Calculated properties

At the RPBE//r2SCAN+rVV10 level, the etch step (*O)Si(OH)3 + H2O(g) → *OH + Si(OH)4(g) (H2O breaking the last Si-O back bond, with a neighbouring group of the surface as the proton's relay; once the site has reacted with 2 H2O) on hydroxylated α-cristobalite SiO2(101) (4.9 OH/nm², single silanols) (1.63 nm² cell) (remark: not checked against measurements) shows a reactant adsorption energy (negative if bound) of -0.34 eV, a ΣE(isolated products) − ΣE(isolated reactants) of -0.08 eV, a reaction energy from separated reactants to separated products at the most favorable site found of -0.15 eV, an adsorbed product complex energy with respect to the isolated reactants of -0.33 eV and a desorption energy E_des of the volatile product of 0.25 eV.

At the r2SCAN+rVV10 level, the reaction PH3(g) → PH2* + H* (dissociative adsorption; PH2 goes to the Si atom and H to the Ge atom) at the two atoms of one dimer (bare Ge and bare Si) on clean Ge(001)-2×1 (2.56 nm² cell) (remark: not checked against measurements) shows an adsorption energy before reaction (negative if bound) of -1.24 eV and a reaction energy from separated reactants to product of -1.87 eV.

At the RPBE//r2SCAN+rVV10 level, the etch step (*Si)2(*SiH)SiF + HF(g) → (*Si)2SiF2 + *SiH2 (HF breaking the Si-Si dimer bond; biaxially strained by -2%) on silicon (100)-(2×1) with a single hydrogen on each dimer atom (1.14 nm² cell) (remark: not checked against measurements) shows an adsorption energy before reaction (negative if bound) of -0.05 eV and a reaction energy relative to the separated reactants of -0.87 eV.